With r2SCAN, we obtain for HfNbV4 in F-43m a total magnetic moment per atom of 0.3 μ_B/atom. Calculations on Fe6Ga2Al in C2/m with r2SCAN yield a total magnetic moment per atom of 1.7 μ_B/atom. With r²SCAN+U+rVV10, we obtain for Rb4NiSbCl12 in Cmmm a total magnetic moment per atom of 0.1 μ_B/atom. With r²SCAN+rVV10, we obtain for Ag3IrBr2Cl6 in C2/m a total magnetic moment per atom of 0.0 μ_B/atom. Calculations on Na2Cu5Si4O14 in P-1 with r²SCAN+U yield a total magnetic moment per atom of 0.0 μ_B/atom. Calculations on Ti2Ta3Nb in P21/m with r2SCAN yield a total magnetic moment per atom of 0.0 μ_B/atom. Calculations on Y2MnAuC in P4/mmm with r2SCAN yield a total magnetic moment per atom of 0.0 μ_B/atom. Calculations on V3Cr8Al in P3m1 with r2SCAN yield a total magnetic moment per atom of 0.0 μ_B/atom. Calculations on Ni3Pt4Ga in I4/mmm with r2SCAN yield a total magnetic moment per atom of 0.4 μ_B/atom. Calculations on C4H6FeO6 in P212121 with r²SCAN+U+rVV10 yield a total magnetic moment per atom of 0.0 μ_B/atom. With r²SCAN+U, we obtain for Ba2CeFeO6 in Fm-3m a total magnetic moment per atom of 0.4 μ_B/atom. With r2SCAN, we obtain for Ti3TcZn2 in P4/mmm a total magnetic moment per atom of 0.0 μ_B/atom.